{"formula": "rhombohedral CuZn", "sg": "R-3m, no. 166", "case": "(10-10) surface plane, 6.0 Å slab", "xc": "WC", "remark": "doubtful: it includes the strain energy of another functional's geometry", "surface energy per unit area [J m-2]": 1.74}
{"formula": "W2MoGeSi5", "sg": "Cm", "case": "(010) surface, 4.6 Å film", "xc": "DFT-PBEsol", "surface energy per unit area [J m-2]": 2.32}